{"formula": "PtCo", "sg": "Cmcm, #63", "xc": "r²SCAN", "maximum atomic magnetic moment μ_max [Bohr magnetons]": 2.21, "magnetization [T]": 1.10, "magnitude of the spin polarisation of the Fermi-level density of states [%]": 58, "energy by which FM order is favored over the best competing order [meV per magnetic atom]": 54, "lab value": "PtCo (CuAuI type, P4/mmm): ordered moment = 1.6 μB (for Co, ordered); PtCo (tetragonal, P4/mmm): saturation magnetisation = 1 T"}